Calculated properties

Crystal & Symmetry & Case & Method & Remark & Result \\
\hline
(0001) face of wurtzite-structure ZnO after hydroxylation, carrying 5.6 OH bridges per nm² & - & surface Zn atom (bonded to 5 O; 1.1 Å below the adsorbate-free surface's top heavy atom; one of 2 alike) beside intact adsorbed SiMe3(NMe2), coverage 0.92 per nm² & r²SCAN ΔSCF on r²SCAN+rVV10 geometries & its lab check passed, but had no case like this; the slab has an unscreened polarization field; the slab's own field lowers the top's lines by roughly 0.2 eV against the substrate's; a bond of the surface opens & core-level Zn 2p3/2 binding-energy shift (relative to the substrate's own line) 0.19 eV; initial-state part of the Zn 2p3/2 shift (relative to the substrate's own line) -0.25 eV \\
MoC (molybdenum carbide) & P-6m2, no. 187 & vacancy-mediated migration of Ag, on C's site, paired with a vacancy of C & optB86b-vdW on r²SCAN geometries & the same calculation in r2SCAN missed its lab check; an upper bound & activation energy of diffusion at a fixed vacancy concentration 2.07 eV \\
reaction Ni2Al3(s) + Ni(CH2CHCH2)2(g) → 3 NiAl(s) + 7/2 C(s) + 5/2 CH4(g) & - & - & optB88-vdW//rev-vdW-DF2 & this method missed its lab check, putting depositions too far uphill & electronic reaction energy -4.60 eV; reaction free energy with each gas at 1 bar (200 °C) -5.43 eV; reaction free energy with each gas at 1 bar (300 °C) -5.59 eV; reaction free energy with each gas at 1 bar (400 °C) -5.74 eV \\
InGaZnO4 & P2/m & Li on Zn's site next to Li on Zn's site, with its cations ordered, net spin 1 μB at charge +1 and 0 μB at charge 0 & DD-r²SCAN + one-dimensional multiphonon theory with HSE06 coupling & other routes probably dominate; such values missed their lab check badly, and real capture can be far faster & direct multiphonon capture cross-section at 300 K (electron capture at charge +1) 3.5e-22 cm² \\
diamond cubic Si & Fd-3m & Se on Si's site next to interstitial F, in its lowest form at each charge & HSE06 & - & transition level above valence band (+1/0) 1.08 eV; pressure coefficient of the transition level's height above the valence band (+1/0) -12 meV/GPa; pressure coefficient of the transition level's depth below the conduction band (+1/0) -6 meV/GPa \\
tetragonal PbZr0.5Ti0.5O3(001) thin film (space group P4mm) with aluminum (001) top and bottom electrodes shorted together & - & 16 cation planes thick, ending in (Zr,Ti)O2 below and PbO above, ordered alloy, fcc Al strained to fit the film, abrupt single-domain model, polarized away from the top interface, at the interface that the polarization points toward & r²SCAN+rVV10 & not checked against measurements & areal density of contacts from the film's Ti to the electrode's Al 12.6 per nm²; shortest length of contacts from the film's Ti to the electrode's Al 3.17 Å; mean length of contacts from the film's Ti to the electrode's Al 3.18 Å; areal density of contacts from the film's Zr to the electrode's Al 12.6 per nm²; shortest length of contacts from the film's Zr to the electrode's Al 3.17 Å; mean length of contacts from the film's Zr to the electrode's Al 3.18 Å \\
SiO2 on (111) silicon (model 2) & - & Si dangling bond (backed by three O) (charge 0; spin moment 1 μB; 1.2 Å into the amorphous SiO2 from the interface; nearest its centre are Si at 0.0 Å, O at 1.6 Å and O at 1.6 Å) in a stack & PBEsol on HSE06 geometries & atoms' shifts narrowly missed their lab check; one small model of the interface & initial-state Si 2p binding-energy shift caused by the defect (one atom 0.0 Å from the defect's centre) 0.30 eV; initial-state O 1s binding-energy shift caused by the defect (mean over 2 atoms 1.6 Å from the defect's centre, the lower in value of 2 sorts there) 0.07 eV; initial-state O 1s binding-energy shift caused by the defect (one atom 1.6 Å from the defect's centre, the higher in value of 2 sorts there) 0.11 eV; initial-state Si 2p binding-energy shift caused by the defect (one atom 2.9 Å from the defect's centre) -0.01 eV; initial-state O 1s binding-energy shift caused by the defect (one atom 3.0 Å from the defect's centre) 0.05 eV; initial-state Si 2p binding-energy shift caused by the defect (one atom 3.1 Å from the defect's centre) 0.02 eV \\
AlN (aluminum nitride) & - & defect pair of Be substituting for Al and a H interstitial, in its lowest form at each charge & HSE06 & the pair may not be bound; not checked against measurements & transition level above valence band (0/-2) 4.42 eV; pressure coefficient of the transition level's height above the valence band (0/-2) 2 meV/GPa; pressure coefficient of the transition level's depth below the conduction band (0/-2) 41 meV/GPa \\
a-SiO2 with a surface fluorine concentration of 4.1 at./nm² & - & etch step (*O)2SiF2 + ClF3(g) → (*O)SiF3 + *OClF2 (ClF3 breaking the Si-O back bond), at the Si that starts bonded to F at 1.56, F at 1.58, O at 1.60 and O at 1.61 Å, whose 1.61 Å bond breaks, 1.45 nm² cell & transition-state theory on HSE06-D3(BJ)//r²SCAN+rVV10 with a ωB97M-V cluster correction & r2SCAN+rVV10 missed its lab check on barriers; a lower path may exist; one patch of a glass that a learned potential made; one site of one small amorphous model; the surface is metastable, as it has a lower form & log10 of the rate of crossing the barrier in s⁻¹ (from the gas at 1 Torr, per free site, 25 °C) -11.8; log10 of the rate of crossing the barrier in s⁻¹ (from the gas at 1 Torr, per free site, 250 °C) -6.5; log10 of the rate of crossing the barrier in s⁻¹ (from the gas at 1 Torr, per free site, 600 °C) -3.5; log10 of the rate constant of crossing the barrier in s⁻¹ (from the adsorbed state, 25 °C) -5.9; log10 of the rate constant of crossing the barrier in s⁻¹ (from the adsorbed state, 250 °C) 1.7; log10 of the rate constant of crossing the barrier in s⁻¹ (from the adsorbed state, 600 °C) 5.7 \\
amorphous In-Ga-Zn-O (In:Ga:Zn = 2:3:1) & - & O atom (neighbours In at 2.09 Å (which has 5 O), In at 2.09 Å (5 O), Ga at 2.09 Å (6 O)), defect-free, quenched sample 4, 1 eV broadening, energy scale calibrated to ZnO's measured peak & r²SCAN with half a core hole & not checked against measurements; a learned potential made the glass & peak cross-section of the O K-edge absorption (1st of 4 peaks) 0.85 Mb; peak cross-section of the O K-edge absorption (2nd of 4 peaks) 1.14 Mb; peak cross-section of the O K-edge absorption (3rd of 4 peaks) 0.76 Mb; peak cross-section of the O K-edge absorption (4th of 4 peaks) 0.48 Mb \\
rutile SnO2 & P42/mnm & Ta on Sn's site next to a vacancy of Sn, charge -2, spin 1/2, about C1 symmetry, nucleus: Sn with 6 O at 1.97 to 2.10 Å, 5.07 Å from the atom with the most spin & DD-PBE0 on HSE06 geometries & - & net spin on the atom (in its Voronoi cell) 0.000 electrons \\
Se-doped 3C-SiC (F-43m) with 3.12% of the Si sites substituted (1.5×10²¹ cm⁻³) & - & periodic array of neutral dopants, at the undoped r2SCAN lattice, site symmetry -43m, no spin-orbit coupling & r2SCAN & not checked against measurements; another form is close in energy, and other methods may prefer it & number of free electrons per dopant 2 \\
Ni5Al3 & Cmmm & O at a vacancy of Ni near Ni on Al's site, replacing one 4j Al atom, with the a axis shorter than b & r2SCAN & probably only metastable against splitting into two defects & relaxation volume (192-site supercell) 0.4 Å³; distance from the defect atom to the nearest Al atom 1.83 Å; Bader charge of the O defect atom -1.75 e \\
cubic Y2O3 & Ia-3, no. 206 & Sr substituting for Y, on the 8a site with 6 O neighbours at a mean 2.28 Å & DD-RSH-CAM & the host's gap may be too wide; this method missed its lab check & transition level above valence band (+1/-1) 1.93 eV; transition level below conduction band (+1/-1) 5.15 eV \\
bare Pt(111) & - & surface Pt atom (bonded to 9 Pt, and to C of the adsorbate; 0.1 Å above the adsorbate-free surface's top heavy atom; one of 2 alike) beside the adsorbed product of the step Ni(CO)4 → Ni(CO)3* + CO*, coverage 0.94 per nm² & r²SCAN ΔSCF on r²SCAN+rVV10 geometries & its lab check passed, but had no case like this; the program warned about the relaxation's electronic state; the product may have lower forms & core-level Pt 4f7/2 binding energy (from the Fermi level, calibrated to one measured line) 71.23 eV; core-level Pt 4f7/2 binding-energy shift (relative to the substrate's own line) 0.17 eV; initial-state part of the Pt 4f7/2 shift (relative to the substrate's own line) -0.17 eV; final-state (screening) part of the Pt 4f7/2 shift (relative to the substrate's own line) 0.34 eV \\
the gas-phase dissociative ionization e⁻ + LaCl2(OtBu) → LaCl(OtBu) + Cl⁺ + 2 e⁻ & - & - & r²SCAN-D4//ωB97X-D3(BJ) & not checked against measurements & thermochemical threshold energy at 0 K 18.27 eV \\
nitrogen-doped 2H-WS2 (P63/mmc) at a doping level of 3.7×10²⁰ atoms/cm³ (1% S-site substitution) & - & bulk layered crystal, periodic array of neutral dopants, at the undoped r2SCAN+rVV10 lattice, no spin-orbit coupling & LAK on r²SCAN+rVV10 geometries & not checked against measurements & shift of the valence band edge on doping (aligned at the host's cores) 0.105 eV; spectral weight kept by the valence band edge 87 %; share of the valence band edge on N 3.5 %; shift of the conduction band edge on doping (aligned at the host's cores) 0.030 eV; spectral weight kept by the conduction band edge 97 %; share of the conduction band edge on N 0.1 % \\
Ga dangling bond with N_3 back-bonding and an added O, near the Si3N4/GaN interface on the polar faces & - & 0.6 Å into the GaN from interface 1, the Ga face, (0001), of GaN against Si3N4 & HSE06 & one site in one model; the site was built around H, so may be tight; a lower structure may be missing; the passivant also bonds to other atoms; the defect moves or rebonds away from this site; not checked against measurements & passivation reaction energy (negative if exothermic) exchanging atoms with O2 molecules (Fermi level at mid-gap of GaN) -2.86 eV; passivation reaction energy (negative if exothermic) from H2O, releasing H2 (Fermi level at mid-gap of GaN) -0.24 eV \\
rupture of the Si–N linkage of SiH(OH)2-NHSiH3, a molecular model of silicon nitride, by F⁻ together with NH4⁺ in aqueous medium & - & 3 further explicit waters, etchant at 1 mol/L, its parts already together, associative path & DLPNO-CCSD(T)/CBS//B3LYP-D4 plus ωB97M-V/SMD solvation & this method missed its lab check; the change with temperature is unreliable; ωB97M-V's Si-N barriers are far below those from measured etch rates & log10 of the Eyring rate per bond in s⁻¹ (80 °C, 1 mol/L of preassociated etchant) 1.8 \\
amorphous gallium zinc oxide with an atomic Ga:Zn ratio of 5:1 & - & Zn atom (bonded to 4 O at 1.92 to 2.13 Å), defect-free, quenched sample 6 & LAK on r²SCAN geometries & such values missed their lab check; a learned potential made the glass & quadrupole coupling C_Q of ⁶⁷Zn 23.9 MHz \\
gaseous quintet Ni(SiH2Cl)Cl3 & - & - & ωB97X-D3(BJ) & a species has a lower, rearranged form; a species is a high-lying quintet, not what would really form & dipole moment 2.33 D \\
gas-phase reaction Hf(CH3O)(MeCp)2(CH3) + cyclo[CH2SiH2CH2SiH2] → Hf(CH2SiH2CH2SiH2OCH3)(MeCp)2(CH3) & - & second reactant: a molecular model of a carbosilane ring of two Si; surface modeled: a low-k organosilicate & PBE0-D3(BJ)//ωB97X-D3(BJ) & not checked against measurements; part of the path wasn't followed, so the barrier may be higher & transition-state enthalpy at 298 K (relative to the separated reactants, singlet path) 69.9 kJ/mol \\
zinc blende GaN with Be on 16.7% of the cation sites and Zr on 16.7% of the cation sites & - & stress-free, one quasi-random Ga32Be8Zr8N48 cell & HSE06 on r²SCAN+rVV10 geometries & not checked against measurements & highest filled level relative to the wurtzite phase's (aligned at the anions) -0.26 eV; lowest empty level relative to the wurtzite phase's (aligned at the anions) -0.10 eV \\
F/Rh(100) with 20.9 F atoms nm⁻² adsorbed on the originally clean surface & - & reaction F(g) → F(surface), 1.15 nm² cell & r²SCAN+rVV10 & this method missed its lab check; a rebuilt layer, which a real surface needn't reach; its electronic state is in doubt; r2SCAN+rVV10's magnetism here may be an artefact & mean reaction energy (from zero up to this coverage) -3.41 eV \\